Computed values

[r2SCAN] rhombohedral W2ReFe2 [R-3m, #166]: formation energy = 0.14 eV atom⁻¹
[r2SCAN] tetragonal HfTiTc [I4mm, #107]: atomic volume = 17.5 A^3/atom